tetragonal SrPb$_4$Se$_5$ (P4/mmm, no. 123)
functional: strained cells' stresses (r2SCAN+rVV10)
AMSET input longitudinal modulus: 92 GPa

monoclinic BiSbTe$_2$Se$_2$ (Cm, no. 8), temperature: 600, bands: hse06, carriers: electrons, doping: 19
functional: strained cells' stresses (r2SCAN+rVV10)
AMSET input longitudinal modulus: 43 GPa

triclinic Cu$_3$AgP$_8$ (P1, no. 1), temperature: 600, bands: hse06, carriers: holes, doping: 19
functional: strained cells' stresses (r2SCAN)
AMSET input longitudinal modulus: 121 GPa

orthorhombic BiCuSe$_2$ (Pnma, no. 62), temperature: 600, bands: hse06, carriers: electrons, doping: 19
functional: strained cells' stresses (r2SCAN+rVV10)
AMSET input longitudinal modulus: 79 GPa

tetragonal Ba$_4$Bi$_2$Te (I$\bar{4}$2d, no. 122), temperature: 900, bands: hse06, carriers: electrons, doping: 19
functional: strained cells' stresses (r2SCAN+rVV10)
AMSET input longitudinal modulus: 53 GPa

orthorhombic Cd$_4$TeSe$_3$ (Pmm2, no. 25)
functional: strained cells' stresses (r2SCAN+rVV10)
AMSET input longitudinal modulus: 70 GPa

rhombohedral ScSiSe$_3$ (R$\bar{3}$, no. 148), temperature: 600, bands: hse06, carriers: electrons, doping: 19
functional: strained cells' stresses (r2SCAN+rVV10)
AMSET input longitudinal modulus: 59 GPa

delafossite CuInO$_2$
functional: strained cells' stresses (r2SCAN)
AMSET input longitudinal modulus: 193 GPa

InO (I4/mmm), temperature: 900, bands: hse06, carriers: electrons, doping: 19
functional: strained cells' stresses (r2SCAN)
AMSET input longitudinal modulus: 133 GPa

tetragonal LiCu$_2$TaTe$_4$ (P$\bar{4}$2m, no. 111), temperature: 600, bands: hse06, carriers: holes, doping: 19
functional: strained cells' stresses (r2SCAN+rVV10)
AMSET input longitudinal modulus: 40 GPa

orthorhombic GaSbTe (Pnma, no. 62), temperature: 900, bands: hse06, carriers: holes, doping: 19
functional: strained cells' stresses (r2SCAN)
AMSET input longitudinal modulus: 28 GPa

cubic ScN, temperature: 300, bands: hse06, carriers: holes, doping: 19
functional: strained cells' stresses (r2SCAN)
AMSET input longitudinal modulus: 438 GPa

Cu2HgSiTe4 (Pmn21), temperature: 600, bands: hse06, carriers: holes, doping: 19
functional: strained cells' stresses (r2SCAN+rVV10)
AMSET input longitudinal modulus: 88 GPa

PdBr2 (Pnma)
functional: strained cells' stresses (r2SCAN)
AMSET input longitudinal modulus: 14 GPa

tetragonal PdGa$_2$Te$_4$ (I4/m, no. 87), temperature: 600, bands: hse06, carriers: electrons, doping: 19
functional: strained cells' stresses (r2SCAN)
AMSET input longitudinal modulus: 51 GPa

cubic CdSeS (P2$_1$3, no. 198), temperature: 600, bands: hse06, carriers: holes, doping: 19
functional: strained cells' stresses (r2SCAN+rVV10)
AMSET input longitudinal modulus: 98 GPa